Calculated properties

At the r2SCAN meta-GGA level, Sr6MgAu2 (Immm) shows a DOS(E_F) (with SOC) of 0.81 per eV per atom.

According to r2SCAN meta-GGA, W4Cr5 (I4/mmm) has a mean Bader effective charge Q_B of W of -0.31 e and a mean Bader effective charge Q_B of Cr of 0.25 e.

At the HSE06 hybrid DFT level, corundum-type Mg4Nb2O9 shows a calculated direct gap E_g^dir of 5.27 eV and a calculated SOC-corrected band gap of 5.25 eV.

At the r2SCAN meta-GGA level, CsMgCoH6 (P312) shows a m_e* (DOS) of 2.7 m0, an effective density of states for electrons at T = 300 K of 1.1e+20 cm⁻³, a spacing of the two lowest CBs of 1.10 eV, a hole effective mass m_h* of 41 m0, a hole DOS effective mass of 28 m0 and a VB effective density of states at 300 K of 3.7e+21 cm⁻³.

According to r2SCAN meta-GGA, orthorhombic Ge1 In1 Sr2 (Amm2) has an atomic volume of 32 Å³/atom.

According to r2SCAN meta-GGA, Ca2Ga3Al (Cm) has an interband contribution to ε_2 at 3 eV of 19 and an interband contribution to ε_2 at 5 eV of 4.5.

According to r2SCAN meta-GGA, orthorhombic Ga5 Mg3 (Cmcm) has a plasma energy of 4.31 eV, a √⟨v_F²⟩ of 8.08 ×10⁵ m/s, a figure of merit ρ_0λ of 23.3 ×10⁻¹⁶ Ω m², a smallest intraband plasma frequency of 3.36 eV, a highest plasma frequency ω_p in any direction of 5.28 eV and a best-axis ρλ of 16.1 ×10⁻¹⁶ Ω m².

According to r2SCAN meta-GGA, Zr2Ru5Si3 (Cmc21) has an elastic constant C11 of 308 GPa, an elastic constant C12 of 168 GPa, an elastic constant C13 of 190 GPa, an elastic constant C22 of 358 GPa, an elastic constant C23 of 178 GPa and an elastic constant C33 of 297 GPa.